First-principles data

At the HSE06@PBE level, NaNbS2 in P63/mmc (-2.25% biaxial strain in the (0001) plane) shows a computed energy gap of 1.08 eV. At the DFT-PBEsol level, rhombohedral TiHf3C3N in R3m (under biaxial strain of -0.5% in the (0001) plane) shows a computed energy gap of 0.00 eV. At the DFT-HSE06 level, rhombohedral ordered RuGe0.75Si0.25 in R3 (under biaxial strain of -2% in the (11-20) plane) (remark: doubtful: the step to a band edge, which was taken from another method's bands, may not hold here) shows a computed energy gap of 0.47 eV. At the HSE06@PBE level, GeSiO4 in Cmmm (+2% biaxial strain in the (001) plane) shows a computed energy gap of 4.78 eV. According to LDA+U, orthorhombic SrCu2O3 in Cmmm (under biaxial strain of -3% in the (001) plane) has a computed energy gap of 0.00 eV. According to HSE06@PBE, trigonal Na3TaNb2O9 in P-3m1 (P = 10 GPa) has a computed energy gap of 3.77 eV. According to GFN1-xTB (tight binding), GeSi3C3Sn in P3m1 (+0.8% uniaxial strain along [11-20]) has a computed energy gap of 0.00 eV. At the PBE0 level, SnSi3 in P-3m1 shows a computed energy gap of 1.16 eV.